[r²SCAN] zinc-blende SnC: ΔH_mix from the Fd-3m end members C and Sn = 696.7 meV per atom